Zr3Cr8Al (P3m1), neutral Al-on-Cr antisite (AlCr) (site 1 of 4), cell size N_atoms = 36 | mBEEF | density of electronic states g(E) within roughly 0.4 eV on either side of the Fermi level 1.008 states/eV per atom